Computed values

We ran RPBE on rescaled r²SCAN geometries on the V_Si–O complex in TiSi2 (Fddd, orthorhombic) (O next to 1 Si and 2 Ti, including the vacancy's formation, O taken from H2O with release of H2, removed Si referred to the pure element) (remark: not checked against measurements) and found that its solution energy E_sol excluding zero-point energy is 2.27 eV and its solution energy including r2SCAN zero-point energy is 2.06 eV. We ran RPBE//r²SCAN+rVV10 on the reaction Co* + 2 HCOOH(g) → Co vacancy holding 2 H + Co(HCOO)2(g) at a top Co atom (originally bonded to 5 O) on bare (100) facet of CoO (1.42 nm² cell) (remark: r2SCAN+rVV10 missed its lab check on which materials etch; a structure isn't fully relaxed; its electronic state is in doubt) and found that its overall energy of reaction per atom etched is 0.05 eV. We ran transition-state theory on ωB97M-V//r²SCAN+rVV10 on the reaction Ru(tmm)(CO)3 → Ru(tmm)(CO)2* + CO (Ru(tmm)(CO)3 = tricarbonyl(trimethylenemethane)ruthenium) at a full inhibitor layer of butyltrihydroxysilane (bound by Si(nBu)(OH)3 + H* → SiC4H11O2* + H2O; 2.8 per nm²) on amorphous SiO2 with 4.1×10¹⁴ OH/cm² (1.45 nm² cell, gas at 10 Pa) (remark: not checked against measurements; from a constrained structure, not a true saddle; one patch of a glass that a learned potential made; the final products' energy is unknown; the slab has a lower form; with estimated vibrations) and found that its log10(r_net / s⁻¹) per site at 150 °C, competing reactions neglected is -28.2, its log10(r_net / s⁻¹) per site at 250 °C, competing reactions neglected is -23.1 and its log10(r_net / s⁻¹) per site at 350 °C, competing reactions neglected is -19.7. We ran HSE06 on r²SCAN geometries on an In atom (bonded to 5 O; 2.73 Å from the defect) at interstitial H (charge +1; as a hydroxyl; nearest metals Ga at 2.3 Å, Ga at 2.5 Å, Zn at 2.6 Å, In at 2.7 Å and Zn at 3.2 Å) in In-Ga-Zn oxide (amorphous, 2:2:1 metal atomic ratio) (remark: such values missed their lab check, which had only other elements; a learned potential made the glass) and found that its C_Q (e²qQ/h) of ¹¹⁵In is -286 MHz.